V_O with 2 added H near the a-Al2O3/a-InGa3Zn2O8 interface, a-Al2O3 side of interface 2, d = 0.4 Å
functional: r2SCAN
remark: one site in one model; one charge is only metastable; the passivant doesn't stay bonded at the defect; includes a wider rearrangement of the stack; an unsure charge correction; the same calculation in HSE06 missed its lab check
(+4/+2) charge transition level above the a-InGa3Zn2O8 VBM: 1.81 eV

V_O with 2 added H near the a-HfO2/a-InGa3Zn2O8 interface, a-InGa3Zn2O8 side of interface 1, d = 6.3 Å
functional: HSE06
remark: one site in one model; the glass itself may hold the carrier; the passivant doesn't stay bonded at the defect; a nearby site is lower; a lower state of another sort isn't counted; the defect moves or rebonds away from this site; includes a wider rearrangement of the stack; this method missed its lab check
(+4/+2) charge transition level above the a-InGa3Zn2O8 VBM: 2.38 eV